Pt2GaSb in Pmn21 / PET-OMat-S (machine-learned potential) / formation energy per atom: -0.5 eV atom⁻¹
InGaAlN3 in P3m1 / PET-OMAD-S (machine-learned potential) / formation energy per atom: -0.6 eV atom⁻¹
LaTh2Ir3Cd3 in Amm2 / TPSS (remark: doubtful: it includes the strain energy of another functional's geometry) / formation energy per atom: -0.5 eV atom⁻¹
ordered Na0.5Li0.5TiO2 in C2/m / PBEsol (remark: doubtful: it includes the strain energy of another functional's geometry) / formation energy per atom: -2.8 eV atom⁻¹